dirhodium trioxide [R3̄c, rhombohedral], T = 600 K by r²SCAN -> frequency at which the normalised accumulated lattice thermal conductivity for 100 nm crystallites reaches 50% 135 cm^-1, frequency at which the normalised accumulated lattice thermal conductivity for 100 nm crystallites reaches 90% 245 cm^-1
TiU₂ [P6/mmm, hexagonal] by PBEsol + spin-orbit coupling -> ωp (E ∥ a) 2.9 eV, ħω_p,c 4.1 eV
Bi₁₄O₃₆Se₅ [C2, monoclinic], conduction electrons by r2SCAN + spin-orbit coupling -> Seebeck coefficient S at T = 300 K and doping concentration 1e+18 cm⁻³ -509 μV/K, Seebeck coefficient S at T = 300 K and doping concentration 1e+19 cm⁻³ -311 μV/K, Seebeck coefficient S at T = 300 K and doping concentration 1e+20 cm⁻³ -123 μV/K, Seebeck coefficient S at T = 300 K and doping concentration 1e+21 cm⁻³ -17 μV/K
O₁₅Sr₅Ta₄ [P3̄m1, trigonal] by r²SCAN -> energy above hull (E_hull) 14 meV/atom, cohesive energy Ec 6.79 eV atom⁻¹, ρ_calc 7.27 g/cm3, ΔEf with SOC -3.312 eV atom⁻¹